DFT results

Si₂₈B₆P₄O₇₅ model of BPSG with three B and two P for every 14 Si, reaction B-O + CH3OH → B-OCH3 + H-O of one molecule with one B-O bond, in the pre-reaction complex at a representative 1.36 Å B–O bond, attacked B coordinated by 3 O, leaving O by 1 B and 1 Si at 124° to the bond | r2SCAN+rVV10 (remark: the glass is a bond-switching model) | d(B–O) between the attacked and leaving atoms 1.36 Å | separation between the B under attack and the incoming molecule's O 4.75 Å | distance between the O of the molecule and the transferred H 0.97 Å | d(O_leaving–H_transferred) 4.77 Å